{"compound": "orthorhombic TiHfSi2 (100) surface", "space_group": "Pmn2_1, No. 31", "system": "3.7 Å film", "method": "PET-OMat-S (machine-learned potential)", "surface energy per unit area [J/m^2]": 1.89}
{"compound": "InN (indium(III) nitride)", "system": "(11-20)-oriented surface, 5.3 Å film", "method": "PBE+D4", "remark": "doubtful: it includes the strain energy of another functional's geometry", "surface energy per unit area [J/m^2]": 1.65}
{"compound": "AlN (aluminium nitride)", "system": "(10-10)-oriented surface, 16.2 Å film", "method": "RPBE", "remark": "doubtful: it includes the strain energy of another functional's geometry", "surface energy per unit area [J/m^2]": 2.03}
{"compound": "rhombohedral CdSnAs2 (cadmium tin diarsenide)", "space_group": "R-3m, No. 166", "system": "(11-20)-oriented surface, 6.0 Å film", "method": "PET-OMAD-S (machine-learned potential)", "surface energy per unit area [J/m^2]": 0.63}
{"compound": "orthorhombic InNi2Sb (100) surface", "space_group": "Pmn2_1, No. 31", "system": "5.7 Å film", "method": "AM05", "remark": "doubtful: it includes the strain energy of another functional's geometry", "surface energy per unit area [J/m^2]": 1.38}
{"compound": "orthorhombic HgCdTe2 (110) surface", "space_group": "Pmc2_1, No. 26", "system": "8.0 Å film", "method": "PBEsol+D3(BJ)", "remark": "doubtful: it includes the strain energy of another functional's geometry", "surface energy per unit area [J/m^2]": 0.36}
{"compound": "α-gallia (0001) surface", "system": "6.7 Å film", "method": "DFT-PBEsol", "surface energy per unit area [J/m^2]": 1.02}
{"compound": "hexagonal FeSb (iron monoantimonide)", "space_group": "P6_3/mmc, No. 194", "system": "(10-10)-oriented surface, 3.4 Å film", "method": "DFT-PBE", "remark": "doubtful: it includes the strain energy of another functional's geometry", "surface energy per unit area [J/m^2]": 0.94}
{"compound": "CoS2", "space_group": "Pa-3", "system": "(001) surface, 10.8 Å film", "method": "DFT-PBE", "remark": "doubtful: it includes the strain energy of another functional's geometry", "surface energy per unit area [J/m^2]": 0.24}
{"compound": "Mg3Zn2O5", "space_group": "Immm", "system": "(001) surface, 15.0 Å film", "method": "DFT-PBEsol", "surface energy per unit area [J/m^2]": 2.17}
{"compound": "stishovite (silicon dioxide)", "system": "(110)-oriented surface, 6.0 Å film", "method": "PBE+D3", "remark": "doubtful: it includes the strain energy of another functional's geometry", "surface energy per unit area [J/m^2]": 1.35, "lab value": "SiO2 (amorphous): mean surface energy 0.26 J/m² (296 K, total surface energy (enthalpy), heat of solution)"}
{"compound": "AuGaAl", "space_group": "F-43m", "system": "(110) surface, 10.8 Å film", "method": "DFT-PBE", "surface energy per unit area [J/m^2]": 0.91}
{"compound": "orthorhombic Al3As2Sb (100) surface", "space_group": "Imm2, No. 44", "system": "10.3 Å film", "method": "DFT-PBEsol", "surface energy per unit area [J/m^2]": 0.71}
{"compound": "trigonal GaMoSi (0001) surface", "space_group": "P3_212, No. 153", "system": "11.0 Å film", "method": "PET-OMAD-S (machine-learned potential)", "surface energy per unit area [J/m^2]": 2.18}
{"compound": "ScNbSi2", "space_group": "Pmn21", "system": "(010) surface, 6.9 Å film", "method": "vdW-DF", "remark": "doubtful: it includes the strain energy of another functional's geometry", "surface energy per unit area [J/m^2]": 1.86}
{"compound": "cubic CoMn (110) surface", "space_group": "Pm-3m, No. 221", "system": "7.9 Å film", "method": "DFT-r2SCAN", "remark": "doubtful: it includes the strain energy of another functional's geometry", "surface energy per unit area [J/m^2]": 2.70}